DFT results

According to HISS, Ba on Zr's site in monoclinic ZrO2 [P21/c] (net spin 2 μB at charge +2 and 1 μB at charge +1) (remark: the same atoms are lower as another defect; such values missed their lab check) has an effective vibrational quantum ħΩ at charge +2 along the generalized coordinate Q between charge states +2 and +1 of 33 meV, a relaxation energy in charge state +1, from the equilibrium geometry of charge state +2 of 1.56 eV, a HR factor, q = +1, starting at the q = +2 geometry of 38, an effective vibrational quantum ħΩ at charge +1 along the generalized coordinate Q between charge states +2 and +1 of 37 meV and an emission linewidth at 0 K for electron capture by the +2 charge state of 0.62 eV.
According to r2SCAN ΔSCF on HSE06 geometries, an N atom (bonded to 3 Ga at 1.93 to 1.98 Å and 1 Ge at 1.99 Å; bonded to the added Ge; 1.4 Å into the GaN from the interface at the Ga face (0001) of GaN) at a Ga dangling bond (backed by three N) with Ge in place of the Ga (charge 0; 0.4 Å into the GaN from the interface at the Ga face (0001) of GaN) in a stack of slab of GaN with SiO2-covered polar faces (remark: atoms' shifts narrowly missed their lab check; one small model of the interface) has a defect-induced shift in the N 1s binding energy of the same atom of -0.05 eV.
At the r2SCAN with HSE06 band edges level, a silver interstitial defect (Ag(i)) in Al3GaP4 [P-43m] (an ordered alloy, in the growth that favours it most, with chemical potentials relative to the elements of 0 eV for Ag) (remark: a lower state may be missing; not checked against measurements) shows a defect formation energy at the valence band maximum (q = +1) of 0.99 eV, a defect formation energy at the valence band maximum (q = -1) of 4.97 eV and an E_form (E_F at midgap) of 2.15 eV.
According to r2SCAN+rVV10, the band of the bend of OH bonded to Si (mixed with the Si-O stretch of OH bonded to Si; motion of the slab's own bonds; 5 modes per cell) at the reacting site after the step O-H* + HfCl4 → O-HfCl3* + HCl on Si(111) with a full monolayer of OH groups in on-top sites (1.2 nm² cell) (remark: an idealized termination; the product may have lower forms) has an assigned motion's contribution to the vibrational band of 47 %.
According to rev-vdW-DF2//r2SCAN+rVV10, the reaction La* + 3 Cl* + C2H6(g) → La vacancy + LaCl2(C2H5)(g) + HCl(g) at a top La atom (originally bonded to 8 Cl) on LaCl3(10-10) slab (1.96 nm² cell) (remark: r2SCAN+rVV10 missed its lab check on which materials etch) has an energy change of the overall reaction per etched atom of 7.03 eV.
At the HSE06 on r2SCAN geometries level, an O atom (bonded to 2 In and 1 Ga; 3.91 Å from the defect) at interstitial H (charge +1; as a hydroxyl; nearest metals Ga at 2.4 Å, Ga at 2.7 Å, In at 2.8 Å, In at 2.8 Å and In at 2.8 Å) in amorphous indium-gallium oxide (1:1 In:Ga) (remark: such values missed their lab check; a learned potential made the glass) shows a ¹⁷O quadrupole coupling constant (C_Q) of 4.86 MHz.
According to HSE06 on r2SCAN+rVV10 geometries, layered hexagonal phase of GaN containing magnesium at 8.33% and zirconium at 8.33% of the cation sites, constrained to stay flat (clamped to the wurtzite phase's (0001) plane at 0% biaxial strain, one quasi-random Ga40Mg4Zr4N48 cell) (remark: not checked against measurements) has an energy of the highest occupied state measured from the wurtzite film's, with the anions as the common reference of 0.48 eV and a conduction band minimum relative to that of the wurtzite film, aligned at the anions of 0.23 eV.
According to r²SCAN, a Ga atom (bonded to 4 O; 3.27 Å from the defect) at an O vacancy holding one H (charge +1; as H on metal; the missing O was bonded to 1 Ga and 3 Zn; nearest metals Zn at 1.6 Å, Ga at 2.3 Å, Zn at 2.5 Å, Ga at 3.0 Å and Zn at 3.2 Å) in amorphous indium gallium zinc oxide with an atomic ratio of In:Ga:Zn = 1:3:6 (remark: such values missed their lab check; a learned potential made the glass) has a C_Q(⁷¹Ga) of 10.1 MHz and an asymmetry parameter of the nuclear quadrupole interaction of 0.52.
At the LDA on r2SCAN+rVV10 geometries level, a ferroelectric Pca2_1 Hf0.5Zr0.5O2(001) film sandwiched between W(110) electrodes under short-circuit conditions (8 cation planes thick, ordered alloy, bcc W strained to fit the film, abrupt single-domain model, polarization counted from cubic fluorite, with 1/2 F added for each outermost cation at its top interface, at the bottom electrode) (remark: the same calculation in r2SCAN+rVV10 missed its lab check; includes any change in the interface's bonding) shows a ferroelectric modulation of the electron barrier height (polarisation away from minus towards the electrode) of -0.39 eV.
According to PBEsol on HSE06 geometries, the manganese–phosphorus complex (Mn(Ga)–P(N)) in wurtzite GaN [P63mc] (charge 0, spin 2, about C3v symmetry, nucleus: P with 1 Mn at 2.24 Å and 3 Ga at 2.24 Å, part of the defect, 2.24 Å from the atom with the most spin) (remark: the isotropic part lacks core polarization; in a test radical the isotropic part was over 25% off the all-electron value) has a ³¹P isotropic hyperfine interaction a_iso of -41.6 MHz and a dipolar ³¹P hyperfine coupling T (A∥ = A_iso + 2T) of -11.0 MHz.
At the r2SCAN on HSE06 geometries level, La on Hf's site next to W on Hf's site in monoclinic HfO2 [P21/c] (charge -2, spin 3/2, about C1 symmetry, nucleus: Hf with 7 O at 2.03 to 2.27 Å, 3.35 Å from the atom with the most spin) shows a net spin within the atom's Voronoi cell of 0.014 electrons.
According to PBEsol ΔSCF on r2SCAN geometries, the gallium–nitrogen complex (Ga(Al)–N(i)) in w-AlN (charge -3, atom: N with 5 Al at 1.77 to 2.03 Å, part of the defect) (remark: such values missed their lab check) has a N 1s binding energy shift with respect to the pristine bulk of -3.54 eV.